Calculated properties

| formula | system | method | remark | result |
|---|---|---|---|---|
| 4H-SiC(11-20) passivated with hydrogen except at the sites involved | reaction Si2H6(g) → SiH3* + SiH3* (dissociative adsorption; SiH3 goes to the Si atom and SiH3 to the C atom) at two bonded surface atoms (bare Si and bare C), computational cell spanning 1.07 nm^2 | HSE06-D3(BJ)//r²SCAN+rVV10 | not checked against measurements | reactant adsorption energy (negative if bound) -0.85 eV; reaction energy ΔEr with respect to the isolated reactants -2.83 eV |
| SiO2(101) surface (α-cristobalite) bearing 4.9 OH/nm² as single silanols | reaction O-Cu(dmap)* + H2 → O-CuH* + Hdmap (co-reactant's ligand exchange; following O-H* + Cu(dmap)2 → O-Cu(dmap)* + Hdmap; the grafted Cu is bonded to one O and one OH of the surface; dmap = 1-dimethylamino-2-propoxo), 1.63 nm² simulation cell | RPBE//r²SCAN+rVV10 | not checked against measurements; the reference surface relaxed to a lower form | adsorption energy before reaction (negative if bound) 0.03 eV; reaction energy from separated reactants to separated products 0.85 eV; energy of the adsorbed products relative to the separated reactants, before desorption 0.53 eV; energy required to desorb the gaseous product 0.32 eV |
| clean AlSb (110) | reaction Ga(C2H5)3(g) → Ga(C2H5)2* + C2H5* (dissociative adsorption; Ga(C2H5)2 goes to the Sb atom and C2H5 to the Al atom) at two bonded surface atoms (bare Al and bare Sb), 1.61 nm² simulation cell | ωB97M-V//r²SCAN+rVV10 | not checked against measurements | adsorption energy before reaction (negative if bound) -1.32 eV; energy of reaction, from isolated reactants to product -1.82 eV |
| Si(111) with one Cl on each top Si atom | etch step Cl(g) → Cl (on the site's own Si), with the surface's Si-Si and Si-Si (the named bond) parted, and Si-Cl formed (the first reaction of Cl• near the Si-Si back bond of (*Si)2SiCl2; once the site has reacted with 1 Cl2), in-plane supercell area: 1.15 nm2 | HSE06-D3(BJ)//r²SCAN+rVV10 | not checked against measurements; an adsorbed atom starts beneath the surface; includes the strain of a crowded layer; without the halogen atom's spin-orbit coupling | adsorption energy before reaction (negative if bound) -0.31 eV |